formula, symmetry, case, method, remark, result
Al1 As1 S1 Zn1, #160, -, DFT (PBEsol), -, Debye temperature from elastic constants 368.2 K
LiPtIn2, Fm-3m, -, DFT (PBEsol), -, enthalpy of formation -0.53 eV atom⁻¹
Ag2 Ge1 Hg1 S3 Se1, #8, -, HSE06 hybrid DFT, -, lowest optical-branch frequency at the BZ center (negative for an imaginary mode) 26.75 cm^-1
Mg1 Sr1 Te2, #166, -, WC, -, effective mass of electrons 0.34 mₑ
CsCl-type cobalt monosilicide, #221, "uniaxial ε_[001] = +1%, ε⊥ = 0", r2SCAN meta-GGA, -, calculated E_gap 0.00 eV
Ti6Si2C, P4/mmm, -, HSE06 hybrid DFT, -, B0 161 GPa
ordered ZnSe0.75Te0.25, #121, -, vdW-DF3-opt1, -, V/N 23.8 A^3/atom
Ag1 Co1 Sc2, #123, -, MS-PBEl, -, V/N 18.1 A^3/atom
O6 Si2 Ti1, #162, -, HISS, -, V/N 8.4 A^3/atom
K2 Mg2 O7 Si2, #162, under 4.5 GPa, DFT-LDA, -, V/N 10.6 A^3/atom
S2 Se2 Sn1 Ti1, #6, -, r2SCAN meta-GGA, -, density of states N(E) averaged over approximately EF ± 0.2 eV 0.183 states/eV per atom
Cd4 Mg1 Se1 Te4, #44, -, DFT-LDA, doubtful: it includes the strain energy of another functional's geometry, enthalpy of formation -0.49 eV atom⁻¹